Simulation summary

PW91 gives ruthenium monosilicide (P6_3/mmc) (remark: doubtful: it includes the strain energy of another functional's geometry) an energy relative to the P213 structure of 218.3 meV/atom.